Computed values

DFT (r2SCAN) gives Li$_{5}$Sc$_{4}$TiIr$_{4}$InSn$_{5}$ (I$\bar{4}$) a shear modulus of elasticity of 61 GPa and an elastic modulus (E) of 155 GPa.
DFT (r2SCAN) predicts that the (101) surface of Mg$_{3}$Rh$_{4}$Al (I4$_{1}$/amd) has an E$_{vac}$ − E$_{F}$ of 3.98 eV.
DFT (r2SCAN) gives the (001) surface of Sc3GeSe2 (Immm) an E$_{surf}$ of 0.87 J/m^2.
DFT (r2SCAN) gives Sn4As (R-3m) a Fermi velocity (RMS average) of 10.70 10⁵ m/s, a plasma energy along the a direction of 6.82 eV, a plasma frequency along the b axis of 6.82 eV and a c-axis plasma frequency of 5.33 eV.
r²SCAN+U predicts that Tm$_{2}$Mo$_{2}$O$_{7}$ (P1) has a bulk modulus B$_{0}$ of 160 GPa.
Boltzmann equation in PET-MAD, on a structure that the potential relaxed and DFT didn't gives MgWOF$_{5}$ (P4/mmm) (temperature: 300) an isotropic average of the lattice thermal conductivity κ$_{l}$ at 300 K from MLP-based BTE calculations of 6.44 W/m·K, a κ$_{L}$ along the highest-κ$_{L}$ direction (BTE, MLIP, 300 K) of 11.02 W/m·K, a lattice thermal conductivity along the least conductive direction at 300 K (BTE, machine-learned potential) of 4.14 W/m·K, a ratio of κ$_{L}$ along the most conductive direction to that along the least conductive at 300 K (Boltzmann transport, ML interatomic potential) of 2.66, an orientation-averaged phonon thermal conductivity at 300 K excluding phonon-isotope scattering (BTE with MLIP force constants) of 6.47 W/m·K and a MLIP-BTE average phonon linewidth normalized by frequency at 300 K of 4.92 %.
DFT (r2SCAN) gives the (10$\bar{1}$) surface of Nb$_{5}$TcNi$_{2}$B$_{6}$ (Cm) (ISPIN = 1) an E$_{surf}$ of 3.40 J/m^2.
DFT (r2SCAN) predicts that the (11$\bar{2}$8) surface of Sc$_{3}$NbBe$_{4}$Si$_{4}$ (P$\bar{3}$m1) has an E$_{vac}$ − E$_{F}$ of 4.19 eV.
r²SCAN, from the optical spectrum predicts that Na$_{8}$PdGa (P4/nmm) has a plasma frequency ω$_{p}$ of the free electrons of 4.80 eV.
DFT (r2SCAN) gives Nb$_{5}$C$_{4}$O$_{2}$ (P$\bar{3}$m1) a magnetic moment per atom of 0.00 Bohr magnetons per atom.
derived from AMSET without the carriers' screening of phonons (r²SCAN's bands fitted to HSE06's, with spin-orbit coupling), and from the phonons' Boltzmann equation (r²SCAN+U) gives AgCu$_{3}$O$_{2}$ (Ibam) (temperature: 300) a ZT_max (n-type, T = 900 K, κ$_{ph}$ scaled from 300 K) of 0.79.
DFT (r2SCAN) predicts that Ga$_{19}$Sb$_{15}$P$_{4}$ (R3) has a bulk modulus B$_{0}$ of 59 GPa.
hybrid DFT (HSE06) gives Gd$_{3}$LuGe$_{4}$O$_{14}$ (R$\bar{3}$m) a calculated bandgap of 4.84 eV.
DFT (r2SCAN) gives Co$_{3}$Ga$_{4}$ (Im$\bar{3}$m) a crystallographic density D$_{x}$ of 8.35 g/cc, a formation energy with respect to competing phases of 29 meV per atom, a cohesive energy per atom of 3.81 eV atom⁻¹ and a Fermi-level density of states of 0.38 per eV per atom.
DFT (r2SCAN) predicts that MoTc$_{2}$Si (P4$_{2}$/mmc) has a ΔH$_{f}$ of -0.21 eV atom⁻¹.
hybrid DFT (HSE06) gives Mn2Be6SnAs6 (P-31m) a calculated bandgap of 0.60 eV.
DFT (r2SCAN) gives Pt5AsSe3 (Pc) a bulk modulus B$_{0}$ of 148 GPa.
r²SCANh gives Na$_{2}$BiTi$_{2}$TaO$_{3}$F$_{12}$ (Cc) a magnetic moment per atom of 0.00 Bohr magnetons per atom.
DFT (r2SCAN) gives HoYO$_{2}$(O$_{2}$) (Cm) a shear modulus of elasticity of 52 GPa and an elastic modulus (E) of 140 GPa.
r²SCAN, from the optical spectrum predicts that L12 Mg$_{3}$In (Pm$\bar{3}$m) has a plasma frequency ω$_{p}$ of the free electrons of 7.81 eV.
DFT (r2SCAN) gives Mn$_{4}$FeGe$_{3}$N$_{8}$ (P$\bar{4}$) a crystallographic density D$_{x}$ of 5.44 g/cc, a formation energy with respect to competing phases of 37 meV per atom, a cohesive energy per atom of 4.58 eV atom⁻¹ and a Fermi-level density of states of 0.13 per eV per atom.
r²SCAN+U gives Pb2CoTeO6 (P21/c) a crystallographic density D$_{x}$ of 8.95 g/cc and a formation energy with respect to competing phases of 27 meV per atom. Experiment gives Pb2CoTeO6 (cubic, Fm-3m) a density of 8.994 g/cm³ (single crystal, X-ray density from cell).
DFT (PBEsol) gives CaAu$_{2}$ (Imma) a shear modulus of elasticity of 17 GPa and an elastic modulus (E) of 48 GPa.
HSE06+D3 predicts that SbSiTe3 (P-31c) has an atomic volume of 29.8 Å3/atom.
r²SCAN+D3 predicts that Ta$_{3}$SeS$_{8}$ (P2$_{1}$/m) has a crystallographic density D$_{x}$ of 6.64 g/cc, a formation energy with respect to competing phases of 46 meV per atom and a Fermi-level density of states of 0.22 per eV per atom.
DFT (r2SCAN) predicts that Ti$_{2}$Be$_{3}$Ge (P6$_{3}$/mmc) has a crystallographic density D$_{x}$ of 4.55 g/cc, a formation energy with respect to competing phases of 78 meV per atom, a cohesive energy per atom of 4.48 eV atom⁻¹ and a Fermi-level density of states of 0.48 per eV per atom.
r²SCAN+rVV10 predicts that SrPbSe$_{2}$ (I4$_{1}$/amd) has a ΔH$_{f}$ of -1.53 eV atom⁻¹.
DFT (r2SCAN) gives Pd3SnO8 (P2/m) an atomic volume of 12.2 Å3/atom.
DFT (r2SCAN) gives the (0001) surface of Ta$_{2}$Ru$_{4}$ZnSn (R$\bar{3}$m) an E$_{surf}$ of 2.64 J/m^2.
DFT (r2SCAN) gives YIn2N3 (Cmc21) a calculated E$_{P}$ at the smallest direct gap of 1.65 eV and a calculated absorption onset offset E$_{onset}$ − E$_{g}$ of 0.13 eV.
Boltzmann equation in PET-OMat, on a structure that the potential relaxed and DFT didn't, with Yb's mass set to 40 predicts that YbBe$_{2}$P$_{2}$ (P$\bar{3}$m1) (temperature: 300, grain: 50, mass of: Yb, mass: 40.0) has an orientationally averaged κ$_{ph}$ at T = 300 K from the BTE with a machine-learned force field and an artificial mass for one element of 23.67 W/m·K, a lattice thermal conductivity along the most conductive direction at 300 K from the Boltzmann transport equation (machine-learned potential, atomic mass of one element changed) of 27.00 W/m·K, a smallest eigenvalue of κ$_{lat}$ (MLIP, phonon BTE, T = 300 K, one element's mass altered) of 17.01 W/m·K, a ratio of maximum to minimum directional lattice thermal conductivity at 300 K from the Boltzmann transport equation with a machine learning potential and a modified atomic mass for one element of 1.59, an isotopically pure κ$_{lat}$ at 300 K (orientational average, phonon BTE, machine-learned force field, mass substitution on one element) of 23.81 W/m·K and a mean frequency-normalised phonon broadening at 300 K from Boltzmann transport using an ML force field with one element's atomic mass artificially changed of 0.80 %.
DFT (r2SCAN) gives AgZn$_{2}$GaSe$_{4}$ (P$\bar{4}$2m) an atomic volume of 23.8 Å3/atom.